Simulation summary

Task: estimate the revTPSS result for a neutral Si vacancy in TiIrSi in Pnma (24-atom cell, from the pure elements) (remark: doubtful: it includes the strain energy of another functional's geometry).
Answer: defect formation enthalpy ΔHf 3.92 eV

Q: What does GGA-PBEsol give for BaSrPt in F-43m?
A: The lowest zone-centre optic mode frequency (negative when imaginary) is 80.56 cm-1.